Computed values

1. tetragonal MgScZr (100) surface [I4mm, tetragonal], slab thickness = 8.0 Å: LDA vacuum work function 2.68 eV
2. trigonal Ga$_3$BAs$_4$ [P3m1, trigonal], Va$_{As}^{0}$ (site 3 of 4), relative to the pure elements, supercell of 32 atoms: PBEsol E$_f$ 2.61 eV
3. orthorhombic Au$_3$Sb$_2$ (010) surface [Ibam, orthorhombic], slab thickness = 17.0 Å: r²SCAN γ$_{surf}$ 0.44 J/m2
4. CaAuSb [P63mc], (11-20) surface, 7.0 Å film: TASK IP 3.72 eV
5. orthorhombic BaHOBr (010) surface [Pnma, orthorhombic], slab thickness = 8.6 Å: HSE06 calculated minimum direct band gap 5.404 eV
6. monoclinic MgSc$_2$TaN$_4$ [P2/m, monoclinic], Mo$_{Ta}$, 1-in-4 replacement: PBEsol energy of substitution 1.97 eV
7. NiF$_3$, (11$\bar{2}$0)-cut slab, roughly 10 angstroms thick: r²SCAN net magnetization 0.25 Bohr magnetons per atom
8. tetragonal GaSnBi [I4mm, tetragonal]: PET-OMat-S (machine-learned potential) Voigt–Reuss–Hill shear modulus 3.84 GPa, polycrystalline Young's modulus (Hill) 11.22 GPa, elastic stiffness c11 60.47 GPa, elastic stiffness c12 48.12 GPa, elastic stiffness c13 40.00 GPa, elastic stiffness c33 47.53 GPa
9. ZnCdTe2 [P3m1], In substituting for Cd (site 2 of 3), 11.1% In: r²SCAN net spin magnetization integrated over the cell 0.914 Bohr magnetons, largest local magnetic moment (spin contribution) 0.190 Bohr magnetons
10. Fe$_2$Zr$_3$Si$_4$, (010)-cut slab, about 8 Å thick, orientation given in the ordered crystal's axes, with copper in place of the outermost iron: r²SCAN vacuum work function 4.43 eV
11. tetragonal Hf$_2$ZrAuN [P4/mmm, tetragonal]: MS2 average DOS within approximately ±0.4 eV of the Fermi level 0.583 states/eV per atom
12. Zn2CdS2Se [Cmc21]: r²SCAN V/N 22.3 Å³ per atom
13. cubic CaY$_2$O$_4$ [Fd$\bar{3}$m, cubic]: r²SCAN longitudinal wave velocity of the polycrystalline aggregate 6.637 km s⁻¹, isotropic aggregate V$_S$ 3.421 km s⁻¹, Debye temperature Θ$_D$ from the average sound velocity 454.5 K
14. tetragonal Mn$_5$FeCo$_4$ [P4/mmm, tetragonal]: PET-OMat-S (machine-learned potential) V/N 11.4 Å³ per atom
15. HgZn4S2Te3 [R3m], (11-20) surface, 6.2 Å film: r2SCAN+rVV10 IP 5.62 eV
16. YIr3 [C2/m], (100) surface, 12.9 Å film: PBEsol average DOS within approximately ±0.2 eV of the Fermi level 0.978 states/eV per atom